First-principles data

crystal; symmetry; theory; ΔEf [eV/atom]
N2NbY; P63/mmc, no. 194; DFT-PBE; -1.44